Computed values

| Formula | Space group | Case | Method | Result |
|---|---|---|---|---|
| Pd4PtAu3 | I4/mmm | - | r²SCAN | Fermi-level density of states g(EF) in the presence of SOC 0.94 per eV per atom |
| Zr6SiBi2 | P-62m | - | r²SCAN | compression modulus 112 GPa |
| PmRhTeO6 | P-31c | - | r²SCAN | electron band mass 4.00 m₀ |
| Ce2PaHfN4 | P2/m | - | HSE | calculated bandgap energy 0.00 eV |
| TlMnTiTe3 | P21/m | - | HSE | calculated bandgap energy 1.12 eV |
| Sc3Hf4N8 | C2/m | - | r²SCAN | plasma frequency 3.84 eV; Fermi-surface rms average of vF 7.88 ×10⁵ m/s; ρ0 × λ 26.6 ×10⁻¹⁶ Ω m²; lowest free-carrier plasma energy 3.53 eV; maximum plasma frequency 4.13 eV; resistivity–mean free path product along the best axis 23.4 ×10⁻¹⁶ Ω m² |
| Na2CrSb2S6 | C2/m | 121Sb Mössbauer spectrum | r²SCAN | chemical isomer shift of antimony with respect to InSb -6.64 mm/s; signed quadrupole coupling constant (QCC) of Sb -2.26 mm/s; EFG Vzz (Sb) 5.15 ×10²¹ V/m²; quadrupole asymmetry parameter for antimony 0.60 |
| Sc3CoNi | Pmmn | - | r²SCAN | abs(CQ) for Ni 3.07 MHz; highest nuclear quadrupole resonance frequency of nickel 1.55 MHz |
| SrZnAsH | P3m1 | - | r²SCAN | mh* (ab plane) 0.48 m₀; hole effective mass along [001] 0.74 m₀ |
| RbSeF6 | R-3m | - | r²SCAN | splitting between the top valence band and the next same-spin band 0.00 eV |
| Y3MnAlS7 | P63 | - | HSE | calculated Eg (direct) 2.97 eV |
| Ag4S2F | Cmcm | - | r²SCAN | L* value 48; CIE a* 1; yellowness (b*) -11; C*ab 11 |
| TaVO4 | Cmmm | - | r2SCAN+U | mean Bader basin volume V_Bader of Ta 9.0 Å³; mean Bader basin volume V_Bader of V 8.0 Å³; mean Bader basin volume V_Bader of O 12.4 Å³ |
| Sb2Te5 | C2/m | - | HSE | calculated bandgap energy 0.64 eV |
| La2RhPt3Zn4 | P-4m2 | - | r²SCAN | L* value 77; CIE a* 1; yellowness (b*) 1; C*ab 1 |
| BiCdSe2Br | Pnma | - | r2SCAN+rVV10 | E_form -0.69 eV/atom |
| LaPd3Ge | Cmcm | - | r²SCAN | G-modulus 32.6 GPa; Young's modulus (Y) 89.6 GPa; ν 0.38; crystal density 9.14 g/cm3; bulk modulus B 120 GPa; Ranganathan–Ostoja-Starzewski anisotropy index 0.29 |
| RhPtZn4Ge2 | P-6m2 | - | r²SCAN | Rh 4d PDOS at EF (states/eV/Rh atom) 0.27; Pt 5d PDOS at EF (states/eV/Pt atom) 0.15; Zn 3d PDOS at EF (states/eV/Zn atom) 0.005; Ge 4s PDOS at EF (states/eV/Ge atom) 0.084; Ge 4p PDOS at EF (states/eV/Ge atom) 0.26 |
| Tl2Ag2HgF6 | C2/m | - | r²SCAN | Eg (r2SCAN, no SOC) 2.34 eV |
| RbBaPaO4 | I4mm | - | r²SCAN | electron mass m* in the basal (ab) plane 28 m₀ |
| Pt2InSn | P-6m2 | - | r²SCAN | Pt 5d PDOS at EF (states/eV/Pt atom) 0.19; In 5s PDOS at EF (states/eV/In atom) 0.069; In 5p PDOS at EF (states/eV/In atom) 0.31; Sn 5s PDOS at EF (states/eV/Sn atom) 0.068; Sn 5p PDOS at EF (states/eV/Sn atom) 0.43 |
| BaRu4Sn6 | I-42m | - | r²SCAN | C11 193 GPa; C12 57.7 GPa; C13 81.7 GPa; C33 196 GPa; C44 69.3 GPa; C66 44.2 GPa |
| Co2Pt9Cu | P4/mmm | - | r²SCAN | calculated band gap with SOC 0.00 eV |
| Ca3MgO4 | Pmmm | - | r²SCAN | electron effective mass for density of states calculations 0.70 m₀; NC (300 K) 1.5e+19 cm⁻³; splitting between the lowest and second-lowest conduction bands 0.25 eV; mh* 1.5 m₀; hole DOS effective mass 3.1 m₀; VB effective density of states at 300 K 1.4e+20 cm⁻³ |
| TaZnGaAl | I-4m2 | - | r²SCAN | EFG Vzz (Al) 4.71 ×10²¹ V/m²; quadrupole asymmetry parameter for aluminum 0.00; abs(CQ) for Al 16.7 MHz; highest nuclear quadrupole resonance frequency of aluminum 5.00 MHz |
| SrNb2F11 | Ibam | - | HSE | size of the largest magnetic moment inside any niobium atomic sphere 0.24 μ_B |
| LaNi2AsP | P4/nmm | - | r²SCAN | E_form -0.98 eV/atom |
| CaAgSeBr | R-3m | - | r2SCAN+rVV10 | electron band mass 0.40 m₀ |
| CsAsPo2 | R-3m | - | r2SCAN+rVV10 | As–Po nearest-neighbor distance 3.01 Å; Cs–Po nearest-neighbor distance 3.86 Å |
| Hf6CoAs2 | P-62m | - | r²SCAN | L* value 77; CIE a* 3; yellowness (b*) 2; C*ab 4 |
| BiAl2SbO8 | Cmmm | - | r²SCAN | C44 147 GPa; C55 92.5 GPa; C66 60.0 GPa |
| WPd2Au | P4/mmm | - | r²SCAN | W 5d PDOS at EF (states/eV/W atom) 0.89; Pd 4d PDOS at EF (states/eV/Pd atom) 0.29; Au 5d PDOS at EF (states/eV/Au atom) 0.13 |